Calculated properties

formula  symmetry  measured  method  remark  calculated E_gap [eV]
GeO6Ta2  #9  -  r²SCAN+rVV10  -  2.68
Cd35HgSe8Te28  #115  -  r²SCAN+rVV10  -  0.62
B2Ca3P4  #15  -  HSE06  -  1.24
ordered Mg0.5Cd1.5Sb4SiBr8  #164  -  HSE06  -  0.83
sodium trititanate  #11  optical gap 3.7 eV (pristine, undoped, UV-vis diffuse reflectance)  r²SCAN  -  3.57
Ba2TbGaSe5  Cmc21  -  HSE06  4f levels left out  1.95
Al4C4Hf  #166  -  r²SCAN  -  0.28
Cu2O3Si  #176  -  r²SCAN  -  1.26
Ru4Si7  #146  -  r²SCAN  -  0.00
Rb5Ba3WSb3O16  P1  -  HSE06  -  4.81
InAl4Sb5  Imm2  -  HSE06  -  1.60
2H beta-gallium selenide  -  band gap 2.09 eV (hexagonal)  HSE06  -  1.88
HgZnSi2As4  I-4  -  G0W0 with spin-orbit coupling  -  1.46
Nd3AsSe3  I4132  -  HSE06  4f levels left out  1.01
Ba5O12Ti3  #8  -  r²SCAN+rVV10  -  2.27
F5H2O7Y7  #146  -  HSE06  -  5.26